The etch step *OH + *OH → *O + H2O(g) (H2O forming from OH and a neighbouring OH; once the site has reacted with 2 HBr) on bare wurtzite ZnO(10-10) (1.34 nm² cell) was studied in transition-state theory on RPBE//r2SCAN+rVV10 (remark: not checked against measurements; the initial surface may have a lower form), where its log₁₀[k(25 °C)/s⁻¹] for the barrier-crossing step equals -15.1, its log₁₀[k(250 °C)/s⁻¹] for the barrier-crossing step equals -2.8 and its log₁₀[k(600 °C)/s⁻¹] for the barrier-crossing step equals 3.8.

Within LC-ωPBE-D3(BJ)/SMD//B3LYP-D4, the aqueous cleavage of the Si-O bond of Si(OSiH3)2(O⁻)-OSiH3 (a cluster model of SiO2 in an alkali) by H3PO4 (3 further explicit waters, etchant at 1 mol/L, associative path) (remark: this method missed its lab check; the change with temperature is unreliable) is found to have a log10 k (Eyring, per bond, k in s⁻¹, 80 °C, 1 M etchant) of 4.4 and a log10 k (Eyring, per bond, k in s⁻¹, 160 °C, 1 M etchant) of 5.8.

Within B2GP-PLYP-D3(BJ)//ωB97X-D3(BJ), the gas-phase dissociative ionization e⁻ + Cu(OH)(iPr-amd) → Cu(OH) + iPr-amd⁺ (rearranged) + 2 e⁻ (iPr-amd: N,N'-diisopropylacetamidinato) (remark: not checked against measurements) is found to have a 0 K thermochemical limit for the reaction of 7.74 eV.

Within HISS + one-dimensional multiphonon theory with HSE06 coupling, a Sb substitutional on In (Sb$_{\mathrm{In}}$) in InP (net spin 1 μB at charge +1 and 0 μB at charge 0) (remark: such values missed their lab check badly, and real capture can be far faster) is found to have a direct MPE electron capture cross section at 300 K (initial charge +1) of 2.4e-13 cm².

Within PBE0-D3(BJ), the gas-phase reaction Sc(OMe)3 → ScH(OMe)2 + HCHO (remark: not checked against measurements; the saddle lies below the separated products) is found to have a Δ‡S (one step, 298 K, 1 bar) of 3 J/(mol K).

Within LAK on r2SCAN geometries, an O atom (of a hydroxyl; neighbours Ga at 2.00 Å (which has 5 O), In at 2.14 Å (6 O); H at 1.022 Å; 1.02 Å from the defect) at interstitial H (charge -1; as a hydroxyl; nearest metals In at 2.3 Å, Ga at 2.5 Å, Ga at 2.6 Å, Ga at 2.7 Å and Zn at 3.0 Å) in amorphous 2:3:1 indium-gallium-zinc oxide (remark: such values missed their lab check; a learned potential made the glass; metals trap two of the electrons, and in HSE06 such forms are almost never as stable as charge +1; includes a lasting rearrangement of the glass) is found to have a ¹⁷O C_Q of 5.17 MHz and a quadrupolar asymmetry parameter η$_Q$ of 0.32.

the gas-phase dissociation Nb(O)Et3 → Nb(O)Et2 + C2H5 was studied in B2GP-PLYP-D3(BJ)//ωB97X-D3(BJ) (remark: not checked against measurements), where its BDE at 0 K equals 2.74 eV.

an extra Ga atom in silicon-rich hydrogenated amorphous silicon nitride (SiN:H) with 13% H (charge +1, mean over cells) was studied in PBEsol on r2SCAN geometries (remark: not checked against measurements; the glass is a bond-switching model), where its activation barrier for moving 10 Å from the ground-state site equals 1.55 eV.

the reaction AlH3(N(CH3)3)* → AlH2(N(CH3)3)* + H* on Al-terminated θ-CuAl2(001) precovered with 2.2 hfac per nm² (1.83 nm² cell, hfac: hexafluoroacetylacetonate) was studied in harmonic transition-state theory on optB88-vdW//rev-vdW-DF2 (remark: the same calculation in rev-vdW-DF2 missed its lab check on clean surfaces' barriers; the surface itself rearranges; the layer rearranges into a lower form than its reference; the layer has a lower arrangement that the search missed; counts from the reactant's rearranged layer; the top may be too high, as its layer is in a higher form than the reactant's; the search may have missed a lower arrangement of the layer; may be too fast, as any rise to the separated fragments isn't counted), where its base-10 logarithm of the forward reaction rate constant in s⁻¹ at 200 °C equals 9.4, its base-10 logarithm of the forward reaction rate constant in s⁻¹ at 300 °C equals 10.3 and its base-10 logarithm of the forward reaction rate constant in s⁻¹ at 400 °C equals 10.9.

Within r2SCAN+rVV10, the ligand transfer O* + TiF4 → O-TiF3* + F*, which hands F to a top Al atom (originally bonded to 3 O) on bare amorphous Al2O3 (1.11 nm² cell) (remark: not checked against measurements; includes a rearrangement of the surface; one patch of a glass that a learned potential made) is found to have a reaction energy ΔE$_r$ from the isolated reactants to the product of -2.79 eV.

Bi diffusing by the vacancy mechanism in Mo$_3$Si in Pm$\bar{3}$n (on Mo's site, paired with a vacancy of Mo) was studied in PBEsol on r2SCAN geometries (remark: the same calculation in r2SCAN missed its lab check; an upper bound), where its activation energy of diffusion at a fixed vacancy concentration equals 1.47 eV.

Zn at the grain boundary of a Σ13 (510)[001] symmetric tilt bicrystal of bcc Mo (substituting for Mo, 3.95 solute atoms per nm²) was studied in r2SCAN + Landauer transport (remark: this method missed its lab check on pure metals' clean boundaries; the solute changed the boundary's structure; may not be converged), where its solute-induced increase in specific grain boundary resistance equals 0.286 fΩ m², its specific resistance (resistance × area) equals 0.874 fΩ m², its mean electron reflection probability equals 51.9 % and its Landauer–Büttiker conductance per unit area equals 0.5941 ×10¹⁵ S/m².

Within TASK on r2SCAN geometries, Pmc21 MgZnO$_2$ doped with 1.3×10^21 cm^-3 Nb on Mg sites (6.25% substitution) (ordered alloy, periodic array of neutral dopants, at the undoped r2SCAN lattice, no spin-orbit coupling) (remark: not checked against measurements) is found to have an ε$_F$ − ε$_c$ for rigid undoped-host bands at matched electron concentration of 1.021 eV and a rigid-band density of states at the Fermi level of the undoped host at the same electron concentration of 2.3e+21 per eV per cm³.

Within r2SCAN+rVV10//rev-vdW-DF2, the reaction HI* → H* + I* on Ru/Si-terminated CsCl-type RuSi(110) precovered with 5.1 I per nm² (0.97 nm² cell) (remark: the same calculation in rev-vdW-DF2 missed its lab check on clean surfaces' barriers; the layer rearranges into a higher form than its reference, and a lower one may exist) is found to have a reverse reaction barrier with respect to separately adsorbed products of 0.48 eV.

an extra Ti atom in organosilicate glass (SiCOH) with CH2 as a quarter of its bridges (charge 0, mean over cells) was studied in PBEsol on r2SCAN geometries (remark: not checked against measurements; the glass is a bond-switching model; an electronic state is unsure; charge or spin leaves the guest in some cells; a lower path may be missing), where its activation barrier for moving 10 Å from the ground-state site equals 2.40 eV.

One impact of a neutral 50 eV Ar atom on HCl-dosed α-quartz SiO$_2$(0001) (9.7 geminal silanols nm⁻², 2.8 HCl nm⁻²) (incident along the normal, on a line that passes 1.88 Å from Cl 2.1 Å above the top and 0.48 Å from H 0.6 Å above the top, slab at 0 K, depths below the host's highest atom, negative above it) was studied in r2SCAN molecular dynamics (remark: the total energy wasn't well conserved; one trajectory, not a mean), where its E$_{kin}$ of the projectile at 0.8 fs equals 50.01 eV, its E$_{kin}$ of the projectile at 5 fs equals 49.95 eV, its E$_{kin}$ of the projectile at 9.2 fs equals 49.57 eV, its E$_{kin}$ of the projectile at 13.4 fs equals 48.11 eV, its E$_{kin}$ of the projectile at 17.6 fs equals 45.41 eV and its E$_{kin}$ of the projectile at 22 fs equals 43.09 eV.

polar orthorhombic (Pca21) ZrO$_2$ with La on 6.25% of the cation sites and F on 3.12% of the anion sites (stress-free, one quasi-random Zr30La2O62F2 cell, lowest unconstrained path found for polarization reversal in 32 formula units) was studied in r²SCAN (remark: not checked against measurements; its saddle is one of uniform reversal), where its polarization switching barrier equals 34.7 meV per formula unit.

Within r2SCAN+rVV10, the band of the C-C stretch of CH bonded to two C and Ru (mixed with the bend of CH bonded to two C and Ru; the higher in wavenumber of 2 such; 2 modes per cell) at the reacting site after the step RuCp2 → Ru(C5H5)* + C5H5* on Ir(111), with a quarter layer of O in fcc hollows (2×2) (1.0 nm² cell) (remark: not checked against measurements; the product may have lower forms) is found to have an IR band intensity per simulation cell (electric field along the surface normal) of 0.4 km/mol.

A Fe substitutional on C (Fe$_{\mathrm{C}}$) in Si$_2$CN$_4$ in Aea2 was studied in HSE06 (remark: less sure for a partly filled d or f shell; the host's gap may be too narrow; this method missed its lab check), where its trap level E$_t$ − E$_v$ (+1/0) equals 1.11 eV, its donor ionization energy (+1/0) equals 4.67 eV, its acceptor ionization energy (0/-1) equals 2.90 eV and its trap depth E$_c$ − E$_t$ (0/-1) equals 2.88 eV.

Within PBE0-D3(BJ)//ωB97X-D3(BJ), the protolytic elimination of HCl from BClI$_2$ + HI to form BI$_3$ in the gas phase is found to have an enthalpy change of the reaction at 298 K of 22.0 kJ/mol.

Within HISS + transition-state theory with r2SCAN prefactors, H_i in a-In-Ga-Zn-O (In:Ga:Zn = 2:2:1) (168-atom sample no. 8) (remark: a learned potential made the glass; the activation energy is too high, to judge by measurements) is found to have a log₁₀(D / cm² s⁻¹) in charge state +1 at 100 °C of -15.6, a log₁₀(D / cm² s⁻¹) in charge state +1 at 200 °C of -12.6, a log₁₀(D / cm² s⁻¹) in charge state +1 at 300 °C of -10.7 and a log₁₀(D / cm² s⁻¹) in charge state +1 at 400 °C of -9.4.

Within RPBE//rev-vdW-DF2, the decomposition of IrCl(CO)$_3$* to IrCl(CO)$_2$* + CO* on H-covered Al/Ir-terminated IrAl(110) at 7.8 H/nm² (1.02 nm² cell) (remark: a bond is so stretched that an adsorbate may be little more than its pieces; an adsorbed state may be short-lived; the layer rearranges into a higher form than its reference, and a lower one may exist; further bonds break past the saddle) is found to have an E$_a$ from the adsorbed reactant of 0.47 eV.

hydrogen replacing one host atom in the outermost plane of the copper (110) surface (H sits at the side of the vacancy, whose formation is included) was studied in rev-vdW-DF2 (remark: this method missed its lab check on pure metals; metastable, as the impurity lies lower away from the site), where its H-for-Cu substitution energy vs. ½ H$_2$(g) and bulk Cu equals 0.18 eV and its E$_{seg}$ (vs. equivalent site 3.7 Å deep, negative when this site is preferred) equals -1.13 eV.

Within scalar-relativistic CCSD(T), an isolated pair of neutral Ti and Cs atoms (lowest electronic state found, head-on collision, by centre-of-mass energy) (remark: not checked against measurements) is found to have a distance of closest approach at 3 eV of 2.122 Å, a distance of closest approach at 10 eV of 1.792 Å, a distance of closest approach at 100 eV of 1.158 Å, a distance of closest approach at 300 eV of 0.881 Å, a distance of closest approach at 1000 eV of 0.616 Å and a distance of closest approach at 3000 eV of 0.4326 Å.